DFT results

[r²SCAN+U+rVV10] monoclinic Ba2V3O9 (P2_1, no. 4), (21-1)-oriented surface (remark: may be polar): specific surface energy = 0.79 J/m^2
[DFT-PBEsol] tetragonal Zr2TaC3 (I4/mmm, no. 139): E_f = -0.85 eV/atom
[DFT-r2SCAN] orthorhombic CaNb3O6 (Immm, no. 71): Wulff shape elongation = 1.57, Wulff shape flatness = 1.416, surface area fraction of the dominant form on the equilibrium crystal shape = 71 %, mean surface energy of the equilibrium morphology = 0.86 J/m^2, nanoparticle formation energy (size 5 nm) = -2.786 eV/atom, particle sphericity from the Wulff construction = 0.82
[DFT-r2SCAN] tetragonal CaPdHg5 (P4/mmm, no. 123): mean atomic volume = 23.9 Å³ per atom
[DFT-r2SCAN] GaSbO4 (Cmmm): E_f = -1.78 eV/atom
[DFT-r2SCAN] tetragonal CeCu2Ge2 (I4/mmm, no. 139), (103)-oriented surface (remark: on (103), N next to Ce, H to Ce and Ge): E_a(NH3* dissociation, r2SCAN) = 1.36 eV, r2SCAN NH3(g) dissociative chemisorption barrier = 0.48 eV, dissociative chemisorption energy of NH3 with fragments on neighbouring sites at the r²SCAN level = 0.00 eV, NH3 dissociation TS energy (r2SCAN) = 0.481 eV
[r²SCAN+U] tetragonal PbV4O9 (P4/n, no. 85): shear modulus of elasticity = 36 GPa, elastic modulus (E) = 87 GPa
[DFT-r2SCAN] NbMnB3 (Cmcm): mass per unit volume = 6.67 g cm⁻³, energy relative to the most stable decomposition products = 3 meV atom⁻¹, cohesive energy = 6.29 eV/atom, total DOS at the Fermi energy = 0.27 per eV per atom
[r²SCAN+rVV10] AgNb2Te4 (C2/m): E_f = -0.44 eV/atom
[r²SCAN+rVV10] tetragonal MgHgZn2Se4 (I-4, no. 82): shear modulus of elasticity = 21 GPa, elastic modulus (E) = 56 GPa
[rev-vdW-DF2] hexagonal WMo3Se8 (P-6m2, no. 187): net magnetic moment μ = 0.00 μ_B/atom
[DFT-HSE06] triclinic Bi(N3)3 (P-1, no. 2): calculated energy band gap = 2.99 eV
[r²SCAN, with faces that a learned potential relaxed and DFT didn't] orthorhombic CaRh2O4 (Pnma, no. 62): formation energy of a 5 nm nanoparticle from MLIP-relaxed slabs (no DFT relaxation) = -1.478 eV/atom
[the study of adsorption in HSE06+D4 (starting from r²SCAN+rVV10's structures)] orthorhombic Sb2Se2S (Pnma, no. 62), (100)-oriented surface, slab: large: E_ads of CO (HSE06+D4) = -0.02 eV
[DFT-PBEsol] C54 TiGe2 (Fddd): shear modulus of elasticity = 94 GPa, elastic modulus (E) = 225 GPa
[DFT-r2SCAN] orthorhombic MoPd (Pmma, no. 51): E_f = 0.01 eV/atom